Calculated properties

According to rev-vdW-DF2, the surface reaction AlF(ads) + H(ads) → Al(ads) + HF(ads) on Rh(211) (remark: this method missed its lab check) has an activation energy relative to the separately adsorbed reactants of 1.88 eV.
At the DFT (r2SCAN) level, an O atom (neighbours Ga at 1.84 Å (which has 4 O), In at 2.17 Å (6 O), In at 2.21 Å (4 O); 2.61 Å from the defect) at an O vacancy (charge +1; the missing O was bonded to 3 In and 1 Ga; nearest metals In at 2.0 Å, In at 2.1 Å, In at 2.4 Å, Ga at 2.4 Å and Ga at 2.9 Å) in amorphous InGaZnO4 (remark: a learned potential made the glass; this form is never the stable one in HSE06) shows a s contribution to the local spin moment in the PAW sphere of 0.006 electrons and a p spin population ρ_p inside the atom's PAW sphere of 0.049 electrons.
At the LAK ΔSCF on r²SCAN geometries level, an O atom (neighbours Zn at 2.05 Å (which has 5 O), In at 2.12 Å (5 O), In at 2.17 Å (5 O), Zn at 2.19 Å (4 O); 2.44 Å from the defect) at an O vacancy holding two H (charge 0; as two H on metals; the missing O was bonded to 1 In and 3 Zn; nearest metals Zn at 1.9 Å, Zn at 1.9 Å, In at 2.1 Å, Zn at 2.2 Å and In at 3.6 Å) in a-InGaZnO (In:Ga:Zn = 5:1:6) (remark: not checked against measurements; a learned potential made the glass) shows a ΔBE(O 1s) relative to the O mean in the defect-free film of -0.06 eV.
According to DD-r²SCAN, Ta_Al in wurtzite aluminum nitride in P6₃mc, hexagonal (most stable configuration of each charge state) (remark: not checked against measurements) has an Ω_rel for q = +1 with E_F at the valence-band maximum of 6.4 Å³, an Ω_rel for q = +1 with E_F at the conduction-band minimum of 13.4 Å³, a dE_f/dε_∥ ((001) biaxial strain, tension positive, charge state +1, E_F = E_VBM) of -113 meV/%, a dE_f/dε for uniaxial stress ∥ [100] (ε > 0 in tension, q = +1, E_F = E_VBM, min. over orientations) of -61 meV/% and a maximum strain derivative of the defect formation energy over orientations, uniaxial tension along [100], charge state +1, Fermi level at the VBM of -30 meV/%.
According to PBEsol on HSE06 geometries, interstitial O (charge +1; spin moment 1 μB; 0.8 Å into the 4H-SiC from the interface at the C face (000-1) of 4H-SiC; nearest its centre are O at 0.0 Å, C at 1.4 Å and Si at 1.8 Å) in a stack of nitrided SiO₂ layer on the basal faces of 4H-SiC (remark: atoms' shifts narrowly missed their lab check; one small model of the interface; a lower structure may be missing) has an initial-state C 1s BE with the defect minus that without it, for one atom 1.4 Å from the defect center of 2.00 eV, a defect-induced initial-state Si 2p binding-energy shift for one atom 1.8 Å from the defect center (lower-valued of 2 site types at that distance) of 1.23 eV, an initial-state Si 2p BE shift due to the defect for the atom with the higher of 2 distinct values 1.8 Å from its center of 1.34 eV, an initial-state O 1s BE with the defect minus that without it, for one atom 2.3 Å from the defect center of 1.39 eV, an initial-state N 1s BE with the defect minus that without it, for one atom 2.6 Å from the defect center of 0.47 eV and an initial-state N 1s BE with the defect minus that without it, for one atom 2.7 Å from the defect center of 0.50 eV.
At the DFT (r2SCAN) level, Cl_C-N_C in 4H-silicon carbide (4H phase, q = 0, C lattice site with 4 C–Si distances of 1.88–1.90 Å) shows a mean QTAIM charge q(C) of 2 atoms 3.4 Å from the centre of the defect of -2.75 e, a Bader charge of one C atom 3.5 Å from the defect center of -2.72 e, a Bader charge of one Si atom 3.7 Å from the defect center of 2.18 e, a Bader charge of one C atom 3.9 Å from the defect center of -2.74 e, a Bader charge of one Si atom 3.9 Å from the defect center of 1.91 e and a Bader charge of one C atom 4.0 Å from the defect center of -2.79 e.
According to r²SCAN-D4//PBE0-D3(BJ), the gas-phase reaction GaMe2Cl → GaMeCl + Me (remark: not checked against measurements) has a BDE at 298 K of 288.8 kJ mol⁻¹.
At the PBE0-D3(BJ)//ωB97X-D3(BJ) level, the gas-phase dissociative electron attachment e⁻ + BH(NH3) → B(NH3) + H⁻ (remark: not checked against measurements; a ground state's spin is unsure) shows a 0 K thermochemical limit for the reaction of 2.88 eV.
At the transition-state theory on r²SCAN+rVV10 level, the reaction SiH2CH3* → SiH(CH3)* + H* (decomposition of an adsorbed fragment; the group's H moves to a surface Si atom that is bonded to its site, and its Si atom bonds to a surface Si atom that is bonded to its site) at neighbouring atoms of two dimers in one row (Si-SiH2CH3 and Si-H) on Si(001) 2×1 surface without co-adsorbates (2.36 nm² slab cell) (remark: this method missed its lab check on barriers; a bare dimer is flat rather than buckled in some state) shows a log10 k (k in s⁻¹) at 400 °C of 8.1, a log10 k (k in s⁻¹) at 600 °C of 9.0, a log10 k (k in s⁻¹) at 800 °C of 9.6 and a log10 k (k in s⁻¹) at 1000 °C of 10.0.
At the HSE06 on r²SCAN+rVV10 geometries level, brookite TiO2 with 7 Sn for Ti in 8 formula units (one quasi-random cell, stress-free, space group P1) (remark: not checked against measurements; the brookite cell's phonons weren't tested) shows a theoretical band gap E_g of 3.64 eV.
According to DD-PBE0, an O₂ molecule at an interstitial site in amorphous InGaZnO with an In:Ga:Zn ratio of 1:4:1 (relative to O₂ gas with E_F at the conduction band minimum, for a void-adjacent site whose q = 0 configuration is triplet O₂ with neither O metal-bound) (remark: a learned potential made the glass; not checked against measurements, and a related check on crystals missed; without dispersion; one site in one model) has an E_form, charge state 0 of 1.24 eV, an E_form, charge state -1 of -0.18 eV and an E_form, charge state -2 of -1.11 eV.
At the ωB97M-V//r²SCAN+rVV10 level, GeH₄ on a β-Si₃N₄(0001) substrate with OH and NH areal densities of 6.0 and 6.0 nm⁻², respectively (molecularly adsorbed at 0.67 per nm²) (remark: not checked against measurements; the surface is metastable, as it has a lower form) shows an adsorbate binding energy E_b (more negative = stronger binding) of -0.31 eV.
According to r²SCAN+rVV10, Pd_4 on the (101) face of α-cristobalite SiO₂, single silanol number 4.9 OH/nm² (minimum-energy configuration found, non-reacted with the surface) (remark: this method missed its lab check; may include a change of the surface itself; rests on an intact structure that is metastable against reacting with the surface) has a dissociation energy for loss of one atom as an isolated adatom of 1.88 eV.
According to rev-vdW-DF2, layer of H adatoms on the (111) surface of NiSi with mixed Ni-Si termination (simulation cell of 1.16 nm² in the surface plane) has a work function at a coverage of 18.1 per nm² of 4.86 eV and a mean Bader charge per adsorbate at 18.1 per nm² of -0.47 e.
At the DD-RSH-CAM level, Se_O in ZrO₂ (zirconia) in Pca2₁, orthorhombic (site 4a, local environment Zr: 3, O: 1, mean bond length at the site 2.23 Å) (remark: this charge state isn't settled) shows a Se–O nearest-neighbour bond length for charge +4 of 1.76 Å, an off-centre displacement of the Se atom at charge +4 of 1.34 Å, a Se–O nearest-neighbour bond length for charge +2 of 1.83 Å, an off-centre displacement of the Se atom at charge +2 of 0.17 Å, a Se–Zr nearest-neighbour bond length for charge 0 of 2.43 Å and an off-centre displacement of the Se atom at charge 0 of 0.51 Å.
At the r²SCAN+rVV10 level, the reaction Al-O + NH3 → Al-NH2 + H-O of one molecule with one Al-O bond in Al₂O₃ with an amorphous structure (one bond chosen for product stability, 1.75 Å long, coordination 4 O at the attacked Al and 2 Al at the leaving O, angle at that O 141°) (remark: this method missed its lab check on reaction energies; a learned potential made the glass; other bonds change too; the search is unsure in glasses with a metal; the molecule splits at another bond first; the attacked bond doesn't fully break) shows a ΔG_rxn (25 °C, each gas at 1 bar) of 0.38 eV, a ΔG_rxn (400 °C, each gas at 1 bar) of 1.05 eV and a ΔG_rxn (900 °C, each gas at 1 bar) of 1.90 eV.
At the rev-vdW-DF2 level, substitutional Cl at a top-layer Si site of the Si-terminated NiSi₂(111) surface (Cl moves off-site on relaxation) (remark: this method missed its lab check on pure metals; metastable, as the impurity lies lower away from the site) shows an energy to replace one silicon atom with chlorine, referred to gaseous HCl less half a molecule of H₂ and to solid silicon of 0.22 eV and an energy change on moving the impurity to this site from an equivalent site 4.6 Å below the surface of -2.62 eV.
At the DFT (r2SCAN) level, wurtzite Al0.75Sc0.25N with C on 2.08% of the anion sites and O on 2.08% of the anion sites (stress-free, one quasi-random Al36Sc12CN46O cell) (remark: the same calculation in HSE06 missed its lab check) shows a theoretical band gap E_g (counting any defect levels) of 3.06 eV.
At the B2GP-PLYP-D3(BJ)//ωB97X-D3(BJ) level, the gas-phase dissociative electron attachment e⁻ + PO2Br → POBr + O⁻ (remark: not checked against measurements) shows a 0 K thermochemical limit for the reaction of 3.46 eV.
At the B2GP-PLYP-D3(BJ)//ωB97X-D3(BJ) level, gaseous WH5⁺ (triplet, rearranged, cation of: tungsten pentahydride) shows a S–T gap E_singlet − E_triplet (without ZPVE) of 0.16 eV.
According to r²SCAN+rVV10, La-doped wurtzite Al₀.₇₅Sc₀.₂₅N with La on 8.33% of cation sites (unstressed, disorder represented by a single Al₃₂Sc₁₂La₄N₄₈ quasirandom cell) has a density ρ of 3.809 g/cm^3, an effective frequency of polar phonons polarized perpendicular to c of 551 cm⁻¹ and an effective polar phonon frequency along c of 446 cm⁻¹.
According to PBEsol + Landauer transport, the L12 Al₃Sc Σ5 (310)[001] symmetric tilt boundary with Ti replacing Al (GB solute coverage = 0.95 atoms nm⁻²) (remark: the same calculation in r2SCAN missed its lab check on pure metals' clean boundaries; what a magnetic solute adds depends strongly on the functional; the functionals differ on the solute's moment; may not be converged; its magnetic state is unsure) has a specific resistance of the spin-up channel of 3.75 fΩ m² and a spin-down areal resistance of 3.75 fΩ m².
At the ωB97M-V//ωB97X-D3(BJ) level, the gas-phase dissociative ionization e⁻ + HfCl3(StBu) → HfCl3⁺ + StBu + 2 e⁻ (remark: not checked against measurements) shows a 0 K thermochemical limit for the reaction of 11.73 eV.
According to r²SCAN+rVV10//rev-vdW-DF2, CH2CH adsorbed on Pt(111) (remark: the same calculation in rev-vdW-DF2 missed its lab check) has a formation energy relative to CH₄(g) and H₂(g) of 1.38 eV.
According to rev-vdW-DF2//r²SCAN+rVV10, the etch step SF6(g) → F (on 2 Cu) + F (on 3 Cu) + SF4 (on 1 Cu), where the SF4 is held only through its F, with no bond from its S to the surface (SF6 breaking its S-F bond) on clean Cu(111) surface (lateral cell area of 0.88 nm²) (remark: not checked against measurements) has an energy of adsorption before the reaction step (negative if bound) of -0.17 eV and a ΔE from the separated reactants to the product of -1.94 eV.
According to RPBE//rev-vdW-DF2, the CN adlayer on the Al-terminated Al₃Ta(110) surface (simulation cell of 1.4 nm² in the surface plane) (remark: not checked against measurements; the surface itself rearranges; may be far too high, as forms that rebuild the surface were set aside) has a ΔE_f per adsorbate at θ = 7.2 nm⁻² (ref. CH₄(g), NH₃(g), H₂(g)) of 2.73 eV.
According to r²SCAN+rVV10, wurtzite GaN with Ca on 4.17% of the cation sites and Ti on 4.17% of the cation sites (stress-free, one quasi-random Ga44Ca2Ti2N48 cell, single domain) (remark: not checked against measurements) has a stress-form piezoelectric constant (e33) of 0.88 C/m2, a stress-form piezoelectric constant (e31) of -0.42 C/m2, a stress-form piezoelectric constant (e15) of -0.30 C/m2 and an e31,f of -0.69 C/m2.
At the DFT-PBEsol level, wurtzite GaN in which Mg replaces 6.25% of the cations and 2.08% of the N sites are left vacant for charge compensation (zero external stress, single Ga₄₅Mg₃N₄₇ SQS cell, concerted ferroelectric switching via layered hexagonal geometry) shows a c-axis spontaneous polarization, half the polarization change on switching of 129.5 μC/cm2.
At the LAK on r²SCAN geometries level, an O atom (bonded to 1 In and 2 Ga at 1.91 to 2.09 Å) in a-InGaZnO (In:Ga:Zn = 1:3:2) (melt-quench model no. 3, without defects) (remark: such values missed their lab check; a learned potential made the glass) shows a NQCC C_Q for ¹⁷O of 4.52 MHz.
According to DFT (r2SCAN), Vac_Mo in 2H-molybdenum disulfide (total magnetic moment 1 μB for q = -1 and 0 μB for q = -2) (remark: the spin is unsure; an unsure charge correction; such values missed their lab check) has a reorganization energy in charge state -1, from the optimized geometry of charge state -2 of 0.06 eV, a Huang-Rhys parameter for charge state -1, from the relaxed geometry of charge state -2 of 2.9, a 1D effective phonon energy ħΩ, charge -1, -1/-2 CCD of 20 meV, a reorganization energy in charge state -2, from the optimized geometry of charge state -1 of 0.06 eV, a Huang-Rhys parameter for charge state -2, from the relaxed geometry of charge state -1 of 2.9 and a 1D effective phonon energy ħΩ, charge -2, -1/-2 CCD of 21 meV.
At the B2GP-PLYP-D3(BJ)//ωB97X-D3(BJ) level, the gas-phase dissociation HfCp2Cl2 → HfCpCl2 + Cp (remark: not checked against measurements) shows a BDE at 0 K of 4.18 eV.
At the HSE06 on r²SCAN geometries level, a Zn atom (bonded to 5 O; 2.49 Å from the defect) at interstitial H (charge +1; as a hydroxyl; nearest metals Zn at 2.5 Å, In at 2.5 Å, In at 2.6 Å, Ga at 2.7 Å and In at 3.1 Å) in a-InGaZnO (In:Ga:Zn = 2:1:1) (remark: such values missed their lab check; a learned potential made the glass) shows a zinc-67 quadrupolar coupling C_Q of 13.6 MHz.